an O vacancy with added H near the interface of orthorhombic Hf0.5Zr0.5O2(100) on amorphous SiO2 (5.9 Å into the orthorhombic Hf0.5Zr0.5O2 from interface 1) was studied in TASK (remark: one site in one model; the same calculation in HSE06 missed its lab check), where its ε(+1/-1) above the valence band of orthorhombic-phase Hf0.5Zr0.5O2 equals 4.48 eV.